Calculated properties

Compound & System & Method & Remark & log₁₀ of the uptake rate on bare Si relative to that on Si$_{2}$N$_{2}$O (T = 400 °C) & log₁₀ of the uptake rate on bare Si relative to that on Si$_{2}$N$_{2}$O (T = 500 °C) \\
\hline
bare Si(100), with buckled dimers (p(2×2)) versus amorphous Si2N2O with 1.7 NH2, 3.4 OH and 3.4 NH per nm² & initial uptake of Ge2H6 with no inhibitor, precursor pressure at the surface 10 Pa & transition-state theory on rev-vdW-DF2//r2SCAN+rVV10 (no better than guessing on published processes) & this method missed its lab check on sticking probabilities; first steps on ideal surfaces, not a film's selectivity; one patch of a glass that a learned potential made; the slab has a lower form; this approach missed its lab check on selectivity; uptake on Si2N2O is rough & 13.7 & 11.4 \\